Simulation summary

r2SCAN+rVV10 on rev-vdW-DF2 geometries predicts that an ordered monolayer of the silanetriol C4H12O3Si (O-H* + R-Si(OH)3 → O-Si(OH)2R* + H2O, R = butyl) on m-HfO2(-111) (hydroxylated, terminal OH 2.3/nm², bridging OH 2.3/nm²) (coverage 4.58 molecules nm⁻², 2 per surface cell) (remark: not checked against measurements; the silanes aren't cross-linked) has an average reaction energy per adsorbate (uncoated surface and gas as reference, negative = favourable) of -1.48 eV.
LAK on r2SCAN geometries predicts that an O atom (bonded to 1 In, 1 Ga and 1 Zn; 2.43 Å from the defect) at interstitial H (charge -1; as H on metal; nearest metals In at 1.8 Å, In at 2.0 Å, Ga at 3.2 Å, Zn at 3.3 Å and Ga at 3.5 Å) in amorphous In-Ga-Zn oxide (In:Ga:Zn = 3:1:1) (remark: such values missed their lab check; a learned potential made the glass; usually not the lowest form at this charge) has an electric quadrupole coupling constant C_Q of the O-17 nucleus of 4.11 MHz.
G0W0@ωB97X-D3(BJ)//ωB97X-D3(BJ) predicts that gaseous TeO2F (name: fluorodioxotellurium) (remark: not checked against measurements) has a binding energy of occupied level 1 counted down from the HOMO, degenerate levels counted once of 11.3 eV, a binding energy of occupied level 2 counted down from the HOMO, degenerate levels counted once of 11.8 eV, a binding energy of occupied level 3 counted down from the HOMO, degenerate levels counted once of 12.9 eV, a binding energy of occupied level 4 counted down from the HOMO, degenerate levels counted once of 13.2 eV, a binding energy of occupied level 5 counted down from the HOMO, degenerate levels counted once of 13.9 eV and a binding energy of occupied level 6 counted down from the HOMO, degenerate levels counted once of 14.3 eV.
HISS predicts that an O vacancy with added H near the interface of amorphous SiO2 on β-Ga2O3(-201) (site 1.0 Å deep in the β-Ga2O3 layer from interface 1) (remark: one site in one model; the passivant doesn't stay bonded at the defect; its depth differs with its charge; not checked against measurements) has a H binding energy at fixed charge state q = +1 (free-atom reference, positive = bound) of 4.47 eV and a binding energy (positive if bound) relative to a free H atom (Fermi level at the CBM of β-Ga2O3) of 2.08 eV.
r2SCAN meta-GGA gives an In atom (neighbours O at 2.10, 2.10, 2.20, 2.21, 2.26 and 2.34 Å; nearest metal Ga at 3.08 Å; 4.64 Å from the defect) at an O vacancy holding one H (charge 0; as H on metal; the missing O was bonded to 1 In and 2 Ga; nearest metals Ga at 1.7 Å, In at 2.1 Å, Ga at 2.4 Å, In at 3.0 Å and Ga at 3.6 Å) in a-InGaO (In:Ga = 1:2) (remark: not checked against measurements; a learned potential made the glass; it may ionize in a larger cell; this method's Ga and In couplings were 30 to 70% too small in two measured radicals; the isotropic part lacks core polarization; this form is never the stable one in HSE06) an isotropic hyperfine constant A_iso of ¹¹⁵In of 101 MHz, a ¹¹⁵In hyperfine coupling tensor principal component (smallest in magnitude) of 98.0 MHz, a principal value of A(¹¹⁵In) with the second-largest magnitude of 99.0 MHz and a ¹¹⁵In hyperfine coupling tensor principal component (largest in magnitude) of 106 MHz.
r2SCAN+rVV10 on rev-vdW-DF2 geometries gives an ordered monolayer of the phosphonic acid C4H11O3P (R-PO(OH)2 → RPO3H* + ½ H2, R = butyl) on bare Ta(110) substrate (remark: this kind of calculation missed its lab check) a coverage Γ of lowest E per molecule (tested at 3.72, 4.35 and 5.21) of 3.72 molecules/nm².
r2SCAN+rVV10//rev-vdW-DF2 gives MoO2I2* + Al* → MoO2I* + AlI* on Mo(111) (remark: the same calculation in rev-vdW-DF2 missed its lab check; a bond is so stretched that an adsorbate may be little more than its pieces; the barrier may be far too high, as the path may not begin at the reactant's lowest pose) an energy barrier measured from the isolated adsorbed reactants of 1.16 eV.
rev-vdW-DF2 predicts that the reaction HCOOH* → CHOH* + O* on Ru(0001) precovered with 1.3 chd per nm² (1.59 nm² cell, chd: 1,3-cyclohexadiene) (remark: this method missed its lab check on clean surfaces' barriers; the search may have missed a lower arrangement of the layer) has an activation barrier relative to the adsorbed reactant of 0.64 eV.
r2SCAN on r2SCAN+rVV10 geometries gives a C atom (in C2H5O; bonded to 3 H and C) of reacted EtOH (split into C2H5O (on Ti) and H (on Ti)) on adsorbate-free Ti(0001) (adsorbate coverage of 0.84 per nm²) (remark: other products may be lower) a ground-state Bader charge of C of -0.03 e, a Bader charge of C with the core hole (hole charge included) of -1.16 e and an adsorbate's uptake of Bader electrons in response to core ionisation (overstates the charge transfer) of 0.35.
r2SCAN meta-GGA gives Ge on the Y site in cubic Y2O3 (at the Y site with 6 O neighbors (average distance 2.28 Å), spin moment 1 μB in the -2 charge state and 0 μB in the -3 charge state) (remark: the host also self-traps holes; such energies were too low in their lab check) a vertical PL energy, valence band hole captured by the defect at q = -3 of 3.67 eV.
HSE06 on r2SCAN geometries predicts that an In atom (bonded to 6 O; 3.84 Å from the defect) at an O vacancy holding one H (charge -1; as H on metal; the missing O was bonded to 2 Ga and 1 Zn; nearest metals Ga at 1.5 Å, Ga at 1.5 Å, Zn at 2.0 Å, Zn at 3.8 Å and In at 3.8 Å) in amorphous-phase InGaZnO4 (remark: such values missed their lab check, which had only other elements; a learned potential made the glass; metals trap two of the electrons, and in HSE06 such forms are almost never as stable as charge +1) has an indium-115 quadrupolar coupling C_Q of 270 MHz.
r2SCAN+rVV10 on rev-vdW-DF2 geometries predicts that an ordered monolayer of the carboxylic acid C12H24O3 (R-COOH → RCOO* + H*, R = 11-hydroxyundecyl, H* on a surface anion) on unpassivated (10-10) face of wurtzite ZnO (coverage 3.98 molecules nm⁻², 2 per surface cell) (remark: not checked against measurements) has an average reaction energy per adsorbate (uncoated surface and gas as reference, negative = favourable) of -3.19 eV.
HSE06 on r2SCAN geometries gives an O atom (bonded to 3 Zn; to 1 In and 3 Zn without the defect; 3.41 Å from the defect) at interstitial H (charge -1; as a hydroxyl; nearest metals In at 2.2 Å, Zn at 2.3 Å, Zn at 2.3 Å, Zn at 2.5 Å and Zn at 2.8 Å) in a-InZnO (In:Zn = 1:1) (remark: such values missed their lab check; a learned potential made the glass; it may ionize in a larger cell; metals trap two of the electrons, and in HSE06 such forms are almost never as stable as charge +1) an electric quadrupole coupling constant C_Q of the O-17 nucleus of 5.20 MHz.
G0W0@ωB97X-D3(BJ)//ωB97X-D3(BJ) gives gaseous GeMe3(tBu) (name: (tert-butyl)trimethylgermane) a binding energy of occupied level 7 counted down from the HOMO, degenerate levels counted once of 14.3 eV, a binding energy of occupied level 8 counted down from the HOMO, degenerate levels counted once of 14.9 eV, a binding energy of occupied level 9 counted down from the HOMO, degenerate levels counted once of 15.0 eV, a binding energy of occupied level 10 counted down from the HOMO, degenerate levels counted once of 16.2 eV and a binding energy of occupied level 11 counted down from the HOMO, degenerate levels counted once of 18.3 eV.
r2SCAN+rVV10 gives one N2 molecule in vitreous Na2Si2O5 (at one cell's bottleneck, in a ring of 4 Na, 3 Si and 7 O atoms, centred 1.28 Å from the nearest atom of the undisturbed glass, closest contact N to Na 2.48 Å, at the transition state) (remark: a learned potential made the glass; bonds of the glass change; a lower path may be missing) a highest harmonic frequency of the guest (host atoms fixed) of 2470 1/cm, a 2nd highest harmonic frequency of the guest (host atoms fixed) of 280 1/cm, a 3rd highest harmonic frequency from the guest-only partial Hessian of 250 1/cm, a guest harm. vib. freq. (4th highest, glass fixed) of 210 1/cm and a guest harm. vib. freq. (5th highest, glass fixed) of 140 1/cm.
RPBE predicts that ordered Be-for-Ge substitution (1 per 16 Ge sites) in Ge [Fd-3m] (charge-neutral Ge15Be cell with F-43m symmetry, sheared on the (111) plane in the [11-2] direction, remaining stresses relaxed to zero) has a shear force per unit deformed area at 21% shear strain of 4.46 GPa, a shear force per unit deformed area at 24.5% shear strain of 4.80 GPa, a shear force per unit deformed area at 28% shear strain of 4.97 GPa, a shear force per unit deformed area at 31.5% shear strain of 5.00 GPa, a shear force per unit deformed area at 35% shear strain of 4.97 GPa and a shear force per unit deformed area at 38.5% shear strain of 4.80 GPa.